We ran DFT-HSE06 on an O vacancy with added H near the interface of amorphous La2O3 on amorphous SiO2 (1.6 Å into the amorphous SiO2 from interface 1) (remark: one site in one model; the defect moves or rebonds away from this site; the passivant doesn't stay bonded at the defect; binding against interstitial H probably comes from the glass's unlike sites, not an attraction; an unsure charge correction; its depth differs with its charge; not checked against measurements) and found that its binding energy (positive if bound) relative to interstitial H 3.5 Å into the amorphous SiO2 (Fermi level at mid-gap of amorphous La2O3) is 0.88 eV.